Calculated properties

AlGa3O6 in Cm; PBE; volume per atom: 10.7 A^3/atom
TiSeTe in R3m, two-dimensional structure, 2-layer; PBE+D3(BJ); work function Φ: 5.25 eV
rhombohedral Sb in R-3m, (0001) surface, 7.4 Å film; PBE (remark: doubtful); average DOS within approximately ±0.2 eV of the Fermi level: 0.092 states/eV per atom
CoRuGeSi (100) surface in P21, thickness t = 9.2 Å; PBEsol; total magnetic moment per atom: 0.00 μB per atom
Zn2PdPt in Cmcm; PET-OMAD-S (machine-learned potential) (remark: without LO-TO splitting); highest phonon wavenumber at q = 0 (without LO–TO splitting): 218 cm⁻¹
ordered In0.5Ga0.5AlO3 in R3; PBE; me*: 0.29 m_0
AgK in P4/mmm; PW91; average DOS within approximately ±0.4 eV of the Fermi level: 0.183 states/eV per atom
NiCoSi2 (100) surface in P21, thickness t = 8.8 Å; PBE; average DOS within approximately ±0.2 eV of the Fermi level: 0.603 states/eV per atom
ordered In0.5Ga0.5Se in Cm, two-dimensional structure, 3-layer; r2SCAN+rVV10 (remark: doubtful); valence band maximum below the vacuum level: 5.36 eV
TlInHf2O6 in Amm2; PBEsol; density: 6.591 g/cm^3; mean NN distance: 2.027 Å; unit-cell parameter a: 7.109 Å; unit-cell parameter b: 6.069 Å; c: 9.017 Å; average distance from Hf to its 4 nearest neighbors: 1.953 Å
GeSi2N4 in Cc, O_{N} center (site 2 of 4), sublattice concentration 1/16; MACE-MPA-0 (machine-learned potential); ΔE_sub: -1.93 eV
LiCoAs in P4/nmm; PBE; volume per atom: 14.3 A^3/atom